Crystal, Symmetry, Case, Theory, Remark, Result, measured
K5InSe4, "Pmn2_1, No. 31", -, r2SCAN+rVV10, -, "κL along a at 300 K (BTE, r2SCAN) 0.90 W/mK; component of the lattice thermal conductivity tensor along b at 300 K (DFT-r2SCAN, BTE) 0.39 W/mK; lattice thermal conductivity along the c axis at 300 K (BTE, r2SCAN) 0.61 W/mK; thermal-conductivity-weighted median phonon mean free path at 300 K from r2SCAN BTE calculations 18.3 nm; isotopically pure average lattice thermal conductivity at 300 K (r2SCAN, BTE) 0.64 W/mK; four-phonon scattering rate of heat-carrying phonons normalized to their total rate at 300 K (Boltzmann equation, r2SCAN functional) 11.4 %", -
Ca2Si5N8, Cc, -, "r2SCAN, quasi-harmonic to first order", -, direction-averaged linear expansion coefficient αL(300 K) computed with the r2SCAN functional 2.6 ppm/K; linear thermal expansivity α averaged from 300 K to 1000 K using the r2SCAN meta-GGA 4.1 ppm/K; r2SCAN-calculated mean Grüneisen constant at 300 K 0.65; constant-volume thermal pressure coefficient at 300 K from the r2SCAN functional 1.35 MPa/K, -
AgCrVO3F3, "P2_12_12_1, No. 19", -, r2SCAN+U, -, enthalpy of formation -2.29 eV atom⁻¹, -
Sc3Au3Sb4, "I-43d, No. 220", -, DFT-HSE06, -, computed minimum direct energy gap 1.05 eV, -
BaMgBe4, P6/mmm, (10-12) surface, DFT-PBEsol, -, surface formation energy 1.01 J/m^2, -
germylrubidium (RbGeH3), "R3m, No. 160", -, DFT-r2SCAN, -, ε∞ (r2SCAN) 4.10, -
MgTiNi2Bi2(001), "I-42d, No. 122", spin-restricted, DFT-r2SCAN, -, surface formation energy 1.24 J/m^2, -
V6GaAs, Pm-3, -, r2SCAN+rVV10, the magnetic order is undecided, net magnetization 0.14 μB/atom, -
PbLaSn2SiP3S12, "P1, No. 1", -, DFT-r2SCAN, -, K0 26 GPa, -
europium titanate (EuTiO3), "Pm-3m, No. 221", -, DFT-r2SCAN, -, enthalpy of formation -3.47 eV atom⁻¹, -
YTcRu(001), "Imma, No. 74", -, DFT-r2SCAN, -, work function φ 3.81 eV, -
Tl5Fe8Te10, "I4/m, No. 87", -, DFT-r2SCAN, -, net magnetization 0.00 μB/atom, -
NbW3, "R-3m, No. 166", -, DFT-r2SCAN, -, net magnetization 0.00 μB/atom, -
Ni2Rh3O8, "R-3m, No. 166", -, r2SCAN+U, -, density 6.09 g/cm^3; energy above the convex hull of competing phases 182 meV per atom; electronic density of states at the Fermi level N(EF) 0.40 per eV per atom, -
Ba4Pt5Cd, "C2/m, No. 12", -, linear response in r2SCAN, -, electron-phonon coupling constant λ (r2SCAN) 0.14, -
silicon carbide (SiC), "P-3m1, No. 164", -, DFT-r2SCAN, -, enthalpy of formation -0.20 eV atom⁻¹, SiC (phase not stated): formation enthalpy -65.3 kJ/mol (298 K)
Ba2Zn2BrF7(111), "P2_1/m, No. 11", -, DFT-r2SCAN, -, surface formation energy 0.46 J/m^2, -
Y2TeS2, P-3m1, -, DFT-r2SCAN, -, enthalpy of formation -2.15 eV atom⁻¹, -
Zn2In3VO9, "Cm, No. 8", -, DFT-HSE06, -, computed minimum direct energy gap 3.57 eV; density 6.28 g/cm^3, -
LuV(BO3)2, "R-3, No. 148", -, DFT-r2SCAN, -, K0 181 GPa, -
MgAgP, "P-43m, No. 215", -, DFT-HSE06, -, computed minimum direct energy gap 0.60 eV, -
SrPb4Se5, "I4/m, No. 87", -, r2SCAN+rVV10, -, K0 53 GPa, -
V4Mo2C5, "C2/m, No. 12", -, DFT-PBEsol, -, average volume per atom 10.0 A^3/atom, -
VWO5, P4/nmm, -, r2SCAN+U, the magnetic order is undecided, maximum local moment m_max 0.64 μB; magnetic polarization J 0.13 T; abs((N_↑ − N_↓)/(N_↑ + N_↓)) at EF 100 %; energy by which FM order is favored over the best competing order 1.4 meV per magnetic atom, -
HgAs2, "P2_1/c, No. 14", -, DFT-r2SCAN, -, enthalpy of formation 0.04 eV atom⁻¹, -
Cu2ZnTi2Ta2O12, "Pnnn, No. 48", -, "r2SCAN+U with the gap of HSE06, with independent particles", -, imaginary part of the film's refractive index at 193 nm 1.15; 193 nm refractive index (RI) of the film 2.22, -
chalcopyrite copper aluminum disulfide, "I-42d, No. 122", carriers: electrons, "PBEsol, with the gap widened to HSE06's", -, high-frequency dielectric constant with the band gap corrected to the HSE06 value 5.5; static dielectric constant with the band gap corrected to the HSE06 value 7.5, -
lanthanum tantalate (LaTaO4), "Pna2_1, No. 33", -, DFT-r2SCAN, -, enthalpy of formation -3.52 eV atom⁻¹, -
SrCaLuInTe4, P2/m, temperature: 300, "Boltzmann equation in PET-MAD, on a structure that the potential relaxed and DFT didn't", -, "mean phonon thermal conductivity κph at 300 K from the Peierls-Boltzmann equation with a learned interatomic potential 1.31 W/mK; κph at 300 K along the most thermally conductive direction, from the BTE using a machine learning potential (MLP) 1.42 W/mK; lattice contribution to the thermal conductivity at 300 K, minimized over direction (Boltzmann equation, ML interatomic potential) 1.20 W/mK; κL anisotropy (max/min) at 300 K from the phonon BTE with an ML potential 1.18; average isotopically pure lattice thermal conductivity at 300 K (BTE, machine-learning potential) 1.32 W/mK; average phonon linewidth-to-frequency ratio at 300 K from the Boltzmann transport equation with a machine-learned interatomic potential 4.62 %", -
ordered W0.5Mo0.5O3, "Pc, No. 7", -, r2SCAN+U, -, rigidity modulus 44 GPa; elastic modulus (E) 96 GPa, -
Er4Al, "I4/mmm, No. 139", -, DFT-r2SCAN, -, average volume per atom 27.6 A^3/atom, -
Ni3Be2Si2(01-18), "R3m, No. 160", spin-restricted, DFT-r2SCAN, -, surface formation energy 1.85 J/m^2, -